Simulation summary

| Formula | System | Functional | Remark | Quadrupole coupling C_Q of ¹⁷O [MHz] |
|---|---|---|---|---|
| amorphous InGaZnO4 | O atom (bonded to 2 In, 1 Ga and 1 Zn; 2.62 Å from the defect) at interstitial H (charge -1; as a hydroxyl; nearest metals Zn at 2.4 Å, Ga at 2.4 Å, Zn at 2.5 Å, In at 2.7 Å and In at 2.8 Å) | HSE06 on r2SCAN geometries | such values missed their lab check; a learned potential made the glass; metals trap two of the electrons, and in HSE06 such forms are almost never as stable as charge +1 | 2.86 |